First-principles data

With PBEsol, we obtain for Co3NiSi8 (Cmmm) a formation energy per atom of -0.58 eV atom⁻¹.

With PBE, we obtain for CuI2P2Ru2 (F-43m) (uniaxial strain ε = -1% along [111]) (remark: doubtful) an axial stress under uniaxial loading (tensile positive) of -1.000 GPa.

Calculations on CoCuFe5Pt (P4/mmm) with PBEsol yield a computed electronic band gap of 0.00 eV.

With PBEsol, we obtain for Al3InP4 (P-43m) (on the lattice of InGa3P4) a computed electronic band gap of 1.63 eV.